- reaction Zr(CH3O)(MeCp)2(CH3)* → Zr(CH3O)(MeCp)(CH3)* + (MeCp)* on Si-terminated ZrSi2(021) (axes c < a < b): harmonic transition-state theory on optB88-vdW//rev-vdW-DF2 (remark: the same calculation in rev-vdW-DF2 missed its lab check on barriers; the saddle is mainly another motion than the bond's breaking) log₁₀ of the forward rate constant k_f (s⁻¹) at 200 °C -6.6, log₁₀ of the forward rate constant k_f (s⁻¹) at 300 °C -3.5, log₁₀ of the forward rate constant k_f (s⁻¹) at 400 °C -1.2, log10(k_rev/s⁻¹) at 300 °C, per site at unit coverages -8.9, log10 of the fraction of gas-phase collisions with the surface that lead to reaction at 300 °C -10.4